Formula	Space group	Functional	E$_{form}$ [eV per atom]	experiment
β-Sr2SiO4	P21/c	DFT-r2SCAN	-3.30	formation enthalpy -2329 kJ/mol (monoclinic)